Calculated properties

We ran r2SCAN+SOC on the (10-10) surface of YScIr in P-62m (18.3 Å film) and found that its specific surface energy is 1.22 J m⁻².